Calculations on the 90° Shockley partial dislocation on the basal plane in SiC (carborundum) (P6_3mc) (4H polytype, Burgers vector 1/3⟨1-100⟩, line along ⟨11-20⟩, glide plane (0001), core structure: glide set, with the single-period reconstruction, dipole array with cores 19 Å apart) with r2SCAN (remark: not checked against measurements) yield a shortest Si-C bond (at the C core) of 1.82 Å, a longest Si-C bond (at the C core) of 1.99 Å and a C-C bond length (at the C core) of 1.72 Å.